With r2SCAN meta-GGA, we obtain for MgTi4(PO4)6 [R-3] (at 300 K) a lattice contribution to the thermal conductivity along a within one grain of size 100 nm of 2.5 W m-1 K-1, a phonon thermal conductivity in the b direction inside one 100 nm grain of 2.5 W m-1 K-1 and a lattice thermal conductivity κ_L of an individual 100 nm crystallite along the c axis of 2.0 W m-1 K-1.
Calculations on n-type carriers in YSc3(BO3)4 [P-1, #2] with r2SCAN with spin–orbit coupling yield a thermopower at 600 K for a doping level of 1e+18 cm⁻³ of -721 uV/K, a thermopower at 600 K for a doping level of 1e+19 cm⁻³ of -523 uV/K, a thermopower at 600 K for a doping level of 1e+20 cm⁻³ of -329 uV/K and a thermopower at 600 K for a doping level of 1e+21 cm⁻³ of -154 uV/K.
With PBEsol with spin–orbit coupling, we obtain for Hf2GaSb3 [P-4m2] an a-axis plasma energy of 4.5 eV and a plasma energy along the c axis of 2.2 eV.
With r2SCAN meta-GGA, we obtain for MgBeS2 [I-42d] (remark: signs depend on the cell's orientation) a nonlinear optical coefficient d14 of 1.95 pm/V.